Calculated properties

Q: What does r2SCAN+rVV10 give for triclinic CuC10N2H6I4Br2 (#2)?
A: The C11 is 25.8 GPa, the C12 is 4.8 GPa, the C13 is 15.6 GPa, the C22 is 25.4 GPa, the C23 is 6.3 GPa and the C33 is 18.8 GPa.

Q: What does DFT-r2SCAN give for cubic InNb6Ti (#200)?
A: The incompressibility is 162 GPa.

Task: estimate the DFT-r2SCAN result for hexagonal Al3HfSc5 (#193).
Answer: plasma energy 2.24 eV, rms Fermi velocity ⟨v_F²⟩^(1/2) 2.12 ×10⁵ m/s, ρλ 23.2 ×10⁻¹⁶ Ω m², plasma frequency along the direction where it is lowest 1.62 eV, Drude plasma energy (maximum over directions) 3.12 eV and product of resistivity and electron mean free path along the most favourable axis 12.0 ×10⁻¹⁶ Ω m²

Q: What does DFT-r2SCAN give for tetragonal AlPd4Y2Si3 (#115)?
A: The yttrium 4d density of states at the Fermi energy per eV per yttrium atom is 0.75, the palladium 4d density of states at the Fermi energy per eV per palladium atom is 0.27, the aluminum 3p density of states at the Fermi energy per eV per aluminum atom is 0.38 and the silicon 3p density of states at the Fermi energy per eV per silicon atom is 0.43.

Q: What does DFT-r2SCAN give for monoclinic Sc6Ge2As3Te (#12)?
A: The arsenic 4s occupation number per atom is 1.6, the occupied As 4s band center relative to the Fermi level is -10.69 eV, the arsenic 4p occupation number per atom is 4.1, the occupied As 4p band center relative to the Fermi level is -2.57 eV, the tellurium 5s occupation number per atom is 1.7 and the occupied Te 5s band center relative to the Fermi level is -12.08 eV.

Task: estimate the r2SCAN+U result for tetragonal CoYSrO4 (#107).
Answer: Vzz(Sr) -3.45 ×10²¹ V/m², (Vxx − Vyy)/Vzz at the Sr site 0.00, size of the Sr NMR quadrupolar coupling CQ 25.5 MHz, highest-frequency Sr NQR line 4.24 MHz, Vzz(Y) -7.36 ×10²¹ V/m² and (Vxx − Vyy)/Vzz at the Y site 0.00

Task: estimate the DFT-r2SCAN result for monoclinic PtNi8Co4 (#12).
Answer: first-neighbor distance r(Co–Ni) 2.44 Å and first-neighbor distance r(Ni–Pt) 2.52 Å

Q: What does r2SCAN+rVV10 give for monoclinic Ni2Ba3Sb4 (#12)?
A: The bulk resistivity times mean free path along the axis where the product is largest is 150 ×10⁻¹⁶ Ω m².